First-principles data

r2SCAN with HSE06 band edges run on sinoite (Si₂ON₂), Cu on the Si site (remark: this method missed its lab check) finished: highest stable charge state = 1 e, minimum stable charge state = -3 e
r2SCAN with HSE06 band edges run on monoclinic ordered Hf₀.₅Zr₀.₅O₂ (space group #4), H interstitial, an ordered alloy (remark: a lower state may be missing; the carriers may be the host's own; a further charge may be stable) finished: highest stable charge state = 1 e, minimum stable charge state = -1 e
HSE06 hybrid DFT run on alpha-SnO (space group P4/nmm), Si on Sn's site (remark: a charge may not be stable; this method missed its lab check) finished: highest stable charge state = 2 e
HSE06 hybrid DFT run on GaAl7N8 (space group Cm), Ta on Ga's site, an ordered alloy finished: highest stable charge state = 2 e, minimum stable charge state = -1 e